compound & symmetry & theory & result \\
\hline
TiNbMn & Imma & r2SCAN meta-GGA & titanium site moment -0.88 Bohr magnetons; niobium site moment -0.40 Bohr magnetons; manganese site moment 2.37 Bohr magnetons \\
C28H28CuN14 & P-1 & r2SCAN+rVV10 & copper site moment 0.68 Bohr magnetons \\